Calculations on the full screw dislocation in indium arsenide (InAs) (#216) (Burgers vector 1/2⟨110⟩, line along ⟨110⟩, core structure: shuffle set, in the middle of a six-membered ring, dipole array with cores 21 Å apart) with r2SCAN (remark: the same calculation in HSE06 missed its lab check; the cell has little or no gap, so it may not be converged) yield a highest filled level above the bulk valence band (with a bulk gap of 0.08 eV) of 0.09 eV and a lowest empty level above the bulk valence band (with a bulk gap of 0.08 eV) of 0.19 eV.

With r2SCAN, we obtain for Cl on O's site in amorphous In-Ga oxide (In:Ga = 3:1) (at an O site originally bonded to In at 2.15 Å, In at 2.16 Å, In at 2.17 Å, In at 2.21 Å) (remark: a learned potential made the glass; not checked against measurements; one site in one model; in a larger cell the conduction band may take its electrons) a transition level below conduction band (+1/-1) of -0.90 eV.